HSE06 predicts that interstitial oxygen near the interface between amorphous HfO2 and the underlying amorphous InGaZn4O7 (2.8 Å into the amorphous InGaZn4O7 from interface 1, bonded to 1 In + 1 O + 1 Zn at charge +1, bonded to 1 Ga + 3 Zn at charge -2) (remark: one site in one model; a metastable level; the glass itself may hold the carrier; the defect moves or rebonds away from this site; its depth differs with its charge; this method missed its lab check; includes rebonding) has a vertical trap level E_T − E_V(a-InGaZn4O7) for charge -1 → -2 of 3.37 eV, a relaxation energy after the vertical transition from charge -1 to -2 of 1.68 eV and a ΔQ = (Σ m_i ΔR_i²)^½ between charge states -1 and -2 of 13.4 amu^½ Å.